Q: What does r2SCAN give for amorphous DyO$_{0.91}$N$_{0.39}$ on top of 4H-SiC (remark: a learned potential made the glass)?
A: The density of the dielectric is 8.134 g/cc and the electronic contribution to the insulator's dielectric constant is 4.630.

Q: What does r2SCAN give for amorphous beryllium oxide on top of 4H-SiC (remark: a learned potential made the glass)?
A: The density of the dielectric is 2.383 g/cc and the electronic contribution to the insulator's dielectric constant is 2.650.

Task: estimate the r2SCAN result for amorphous Zr$_{0.8}$Nb$_{0.2}$O$_{2.1}$ on top of gallium nitride (remark: a learned potential made the glass).
Answer: density of the dielectric 4.962 g/cc and electronic contribution to the insulator's dielectric constant 4.450

Task: estimate the r2SCAN result for amorphous GeO2 on GaN (remark: a learned potential made the glass).
Answer: density of the dielectric 3.559 g/cc and electronic contribution to the insulator's dielectric constant 2.553

Task: estimate the r2SCAN result for amorphous Ta0.6Sc0.4O2.1 on monolayer MoS2 (remark: a learned potential made the glass; this method failed its lab check).
Answer: density of the dielectric 6.029 g/cc and electronic contribution to the insulator's dielectric constant 3.941

Q: What does r2SCAN give for amorphous Hf0.7Nb0.3O1.56N0.39 on GaN (remark: a learned potential made the glass)?
A: The density of the dielectric is 7.808 g/cc and the electronic contribution to the insulator's dielectric constant is 4.992.

Q: What does r2SCAN give for amorphous La$_{0.7}$Ga$_{0.3}$O$_{1.5}$ on top of gallium nitride (remark: a learned potential made the glass)?
A: The density of the dielectric is 5.766 g/cc and the electronic contribution to the insulator's dielectric constant is 3.942.

Q: What does r2SCAN give for amorphous Ga$_{0.8}$Hf$_{0.2}$O$_{1.6}$ on top of gallium nitride (remark: a learned potential made the glass)?
A: The density of the dielectric is 5.862 g/cc and the electronic contribution to the insulator's dielectric constant is 3.481.

Task: estimate the r2SCAN result for amorphous Ge$_{0.7}$Ta$_{0.3}$O$_{2.15}$ on top of germanium (remark: a learned potential made the glass; this method failed its lab check).
Answer: density of the dielectric 4.462 g/cc and electronic contribution to the insulator's dielectric constant 2.842

Task: estimate the r2SCAN result for amorphous Ti$_{0.6}$Al$_{0.4}$O$_{1.31}$N$_{0.33}$ on top of molybdenum disulfide monolayer (remark: a learned potential made the glass; this method failed its lab check).
Answer: density of the dielectric 3.431 g/cc and electronic contribution to the insulator's dielectric constant 4.802

Task: estimate the r2SCAN result for amorphous Nd0.7Al0.3O1.5 on GaN (remark: a learned potential made the glass).
Answer: density of the dielectric 5.798 g/cc and electronic contribution to the insulator's dielectric constant 3.732

Q: What does r2SCAN give for amorphous Si0.9Ba0.1O1.9 on GaN (remark: a learned potential made the glass)?
A: The density of the dielectric is 2.649 g/cc and the electronic contribution to the insulator's dielectric constant is 2.272.

Q: What does r2SCAN give for amorphous Si$_{x}$Hf$_{1-x}$O$_{2}$ (x = 0.8) on top of 4H-SiC (remark: a learned potential made the glass)?
A: The density of the dielectric is 3.265 g/cc and the electronic contribution to the insulator's dielectric constant is 2.344.

Task: estimate the r2SCAN result for amorphous Zr$_{0.7}$Y$_{0.3}$O$_{1.85}$ on top of germanium (remark: a learned potential made the glass; this method failed its lab check).
Answer: density of the dielectric 5.162 g/cc and electronic contribution to the insulator's dielectric constant 4.233

Q: What does r2SCAN give for amorphous Ga$_{0.5}$Si$_{0.5}$O$_{1.07}$N$_{0.46}$ on top of 4H-SiC (remark: a learned potential made the glass)?
A: The density of the dielectric is 3.483 g/cc and the electronic contribution to the insulator's dielectric constant is 3.015.

Task: estimate the r2SCAN result for amorphous Ta$_{0.8}$Al$_{0.2}$O$_{2.3}$ on top of SiGe$_{3}$ (remark: a learned potential made the glass; this method failed its lab check).
Answer: density of the dielectric 6.375 g/cc and electronic contribution to the insulator's dielectric constant 3.744

Q: What does r2SCAN give for amorphous Si$_{0.9}$Al$_{0.1}$O$_{1.95}$ on top of gallium antimonide (remark: a learned potential made the glass; this method failed its lab check)?
A: The density of the dielectric is 2.259 g/cc and the electronic contribution to the insulator's dielectric constant is 2.162.

Q: What does r2SCAN give for amorphous Zr0.8Sn0.2O2 on 4H-SiC (remark: a learned potential made the glass)?
A: The density of the dielectric is 5.396 g/cc and the electronic contribution to the insulator's dielectric constant is 4.369.

Task: estimate the r2SCAN result for amorphous B$_{0.8}$Ti$_{0.2}$O$_{1.6}$ on top of gallium nitride (remark: a learned potential made the glass).
Answer: density of the dielectric 1.938 g/cc and electronic contribution to the insulator's dielectric constant 2.440

Q: What does r2SCAN give for amorphous Tb$_{0.8}$Ge$_{0.2}$O$_{1.16}$N$_{0.29}$ on top of 4H-SiC (remark: a learned potential made the glass)?
A: The density of the dielectric is 7.358 g/cc and the electronic contribution to the insulator's dielectric constant is 4.140.

Task: estimate the r2SCAN result for amorphous Mg$_{0.6}$Al$_{0.4}$O$_{1.2}$ on top of 4H-SiC (remark: a learned potential made the glass).
Answer: density of the dielectric 2.823 g/cc and electronic contribution to the insulator's dielectric constant 2.707

Task: estimate the r2SCAN result for amorphous P$_{2}$Si$_{2}$O$_{9}$ on top of silicon (remark: a learned potential made the glass; this method failed its lab check).
Answer: density of the dielectric 2.057 g/cc and electronic contribution to the insulator's dielectric constant 2.039

Q: What does r2SCAN give for amorphous GeO2 on SiGe (remark: a learned potential made the glass; this method failed its lab check)?
A: The density of the dielectric is 3.559 g/cc and the electronic contribution to the insulator's dielectric constant is 2.553.

Task: estimate the r2SCAN result for amorphous Mg0.7B0.3O0.99N0.11 on GaN (remark: a learned potential made the glass).
Answer: density of the dielectric 2.591 g/cc and electronic contribution to the insulator's dielectric constant 2.678